crystal  symmetry  functional  mean atomic volume [Å³/atom]
Ti6CuGa  P4/mmm  r²SCAN  16.1
Zr2Cr3Si5  Fmmm  r²SCAN  15.2
Ru2VO5  C2/c  r²SCAN+U  10.4
Y2HfSi  C2/m  r²SCAN  25.0
La2S5  Immm  r²SCAN+rVV10  27.7
Ga2RuO7  P21/c  r²SCAN+rVV10  11.0
LaMn2SnBi5  P4/nmm  r²SCAN+rVV10  28.7
Mo3CoP4  P-6m2  r²SCAN+rVV10  13.6
YTiN2  P3  r²SCAN  12.3
Zn2MnO4  Imma  r²SCAN+U+rVV10  10.3
Ca2RuNbO7  Ima2  r²SCAN  12.6
Sn2NI  C2/c  r²SCAN+rVV10  27.1
Hf3TiN5  Cmc21  r²SCAN  11.4
PtSiO4  P-31m  r²SCAN  14.3
CsMn2SbBr2  Pnma  r²SCAN  35.4
Ba5CuC2O2  C2/m  r²SCAN  27.3